Computed values

DFT (PBEsol) gives gallium antimonate (C2/m) (remark: doubtful) a m_h* (harmonic average over directions) of 5.367 m_0.
r2SCAN meta-GGA predicts that Au2CdPbS4 (Pmn21) has a m_h* (harmonic average over directions) of 1.263 m_0.
r2SCAN meta-GGA gives ordered KTa0.75Nb0.25O3 (Im-3m) (remark: doubtful) a m_h* (harmonic average over directions) of 1.471 m_0.
DFT (PBEsol) gives ZnGa3AsTe4 (P1) a m_h* (harmonic average over directions) of 0.160 m_0.
DFT (PBEsol) gives RbClF6 (R-3m) (remark: doubtful) a m_h* (harmonic average over directions) of 5.183 m_0.
rVV10 predicts that C14H14Cl2N2OZn (P-1) (at 3 GPa) (remark: doubtful: the cell isn't fully relaxed) has a m_h* (harmonic average over directions) of 1.972 m_0.
HLE17 gives CdSiN2 (I-42d) (+2.4% biaxial strain in the (001) plane) (remark: doubtful) a m_h* (harmonic average over directions) of 1.538 m_0.
r2SCAN meta-GGA gives Ba3SrNi4O8 (Imm2) (-0.5% uniaxial strain along [001]) (remark: doubtful) a m_h* (harmonic average over directions) of 1.338 m_0.
DFT (PBEsol) gives ordered AgCl0.5I0.25Br0.25 (Aem2) (remark: doubtful) a m_h* (harmonic average over directions) of 0.546 m_0.
r2SCAN+D3(BJ) gives C5H9Br4Hg2NO2 (P1) (on the lattice of C5H9Cl4Hg2NO2) a m_h* (harmonic average over directions) of 1.318 m_0.
vdW-DF-cx predicts that Pb6Se5Te (P-3m1) (remark: doubtful) has a m_h* (harmonic average over directions) of 0.127 m_0.
TPSS predicts that Zn3Pb5Se4Te4 (Cm) has a m_h* (harmonic average over directions) of 0.532 m_0.
r2SCAN meta-GGA gives strontium orthovanadate (C2) (remark: doubtful) a m_h* (harmonic average over directions) of 2.079 m_0.
rVV10 gives C5H9NSe3S (P1) (remark: doubtful: two programs disagree under rVV10) a m_h* (harmonic average over directions) of 4.254 m_0.
mBJ predicts that LiBa4Nb3O12 (Im-3m) (remark: doubtful) has a m_h* (harmonic average over directions) of 2.165 m_0.
DFT (PBEsol) predicts that In4SnTe4 (Pa-3) has a m_h* (harmonic average over directions) of 0.220 m_0, a Hill shear modulus of 5.35 GPa, a Young's modulus (Voigt–Reuss–Hill average) of 14.75 GPa, a stiffness matrix element C11 of 21.33 GPa and a stiffness matrix element C12 of 20.02 GPa.
GLLB-SC predicts that Pb2GaO3Br (P4/nmm) (at 9 GPa) has a m_h* (harmonic average over directions) of 0.732 m_0.
r2SCAN meta-GGA gives YCuSnS3 (P2_1/m) a m_h* (harmonic average over directions) of 0.801 m_0.
r2SCAN-L predicts that Cs2KYBr6 (Fm-3m) (+2.4% biaxial strain in the (001) plane) (remark: doubtful) has a m_h* (harmonic average over directions) of 2.195 m_0.
mBJ predicts that filled β-cristobalite-type CsTaN2 (remark: doubtful) has a m_h* (harmonic average over directions) of 0.637 m_0.
TASK predicts that MgGeAs2 (I-42d) (-1.2% biaxial strain in the (100) plane) has a m_h* (harmonic average over directions) of 0.263 m_0.
r2SCAN meta-GGA gives Ac2SeTeBr2 (P-3m1) a m_h* (harmonic average over directions) of 0.394 m_0.
r2SCAN meta-GGA predicts that LiAg2MoO3F3 (R3) (remark: doubtful) has a m_h* (harmonic average over directions) of 5.825 m_0.
rev-vdW-DF2 gives GaAlTe2 (P-6m2) a m_h* (harmonic average over directions) of 0.214 m_0, a Hill shear modulus of 15.39 GPa, a Young's modulus (Voigt–Reuss–Hill average) of 38.05 GPa, a stiffness matrix element C11 of 69.06 GPa and a stiffness matrix element C12 of 19.10 GPa.
rSCAN predicts that CaSnCl4 (C2/m) (remark: doubtful) has a m_h* (harmonic average over directions) of 1.116 m_0.
GLLB-SC predicts that Zn3Se2Te (P31m) has a m_h* (harmonic average over directions) of 0.287 m_0.
r2SCAN meta-GGA predicts that Pb3Zn5S8 (P3m1) (remark: doubtful: the gap is so narrow that the bands may be inverted) has a m_h* (harmonic average over directions) of 0.539 m_0.
rVV10 predicts that ZrTeHI (R3m) has a m_h* (harmonic average over directions) of 0.654 m_0, a Hill shear modulus of 21.72 GPa, a Young's modulus (Voigt–Reuss–Hill average) of 54.69 GPa, a stiffness matrix element C11 of 112.5 GPa and a stiffness matrix element C12 of 31.86 GPa.
DFT (PBEsol) gives SrTi3O7 (P2_1/m) (+2% uniaxial strain along [100]) a m_h* (harmonic average over directions) of 2.280 m_0, a strain energy per atom of 2.059 meV per atom and a uniaxial stress (tension positive) of 2.857 GPa.
rev-vdW-DF2 predicts that tin(II) oxide (I4/m) (-2.4% biaxial strain in the (100) plane) has a m_h* (harmonic average over directions) of 0.867 m_0, a strain energy per atom of 4.484 meV per atom and a mean in-plane stress (negative in compression) of -1.274 GPa.
r2SCAN meta-GGA gives CsRb2CdF5 (Immm) (-2.25% biaxial strain in the (100) plane, other dimensions held) (remark: doubtful) a m_h* (harmonic average over directions) of 1.915 m_0.
r2SCAN meta-GGA predicts that Cu2ZnGa2S5 (Cm) has a m_h* (harmonic average over directions) of 0.723 m_0.